Within PET-OMat-S (machine-learned potential), Ga4RbCs3S8 (C2) is found to have a ΔEf of -1.06 eV atom⁻¹.